Simulation summary

| compound | space group | system | functional | surface energy [J/m²] |
|---|---|---|---|---|
| Sr3ZnAl4 | Pmmn | (120) surface | r²SCAN | 0.80 |